Calculated properties

α-cristobalite SiO2(101) with 4.9 single silanols per nm², band of the antisymmetric N-C stretch of CH3 bonded to N (mixed with the rock of CH3 bonded to N; 3 modes per cell) at the reacting site before the step O-Mo(NMe2)3* → O-MoH(NMe2)2* + MeN=CH2 (earlier: Mo(NMe2)4 binds at O-H and loses NMe2 as HNMe2), 1.6 nm² cell | PBEsol (remark: not checked against measurements) | out-of-plane IR intensity per cell: 63 km/mol
clean Si(001)-2×1, band of the Si-O stretch of OH bonded to Si (mixed with the motion of the slab's own bonds; bend of OH bonded to Si; one mode per cell) at the reacting site after the step H2O(g) → OH* + H* (at the two atoms of one dimer (bare Si and bare Si)), 2.4 nm² cell | rev-vdW-DF2 (remark: not checked against measurements; the product may have lower forms) | out-of-plane IR intensity per cell: 5.6 km/mol
clean (0001) surface of the β polymorph of Si₃N₄, band of the antisymmetric C-H stretch of CH3 bonded to N (the 3rd highest in wavenumber of 3 such; one mode per cell) at the reacting site after the step SiMe3(NMe2) → SiMe3* + NMe2*, lateral cell size 1.5 nm² | rev-vdW-DF2 (remark: not checked against measurements; the product may have lower forms) | out-of-plane IR intensity per cell: 2.8 km/mol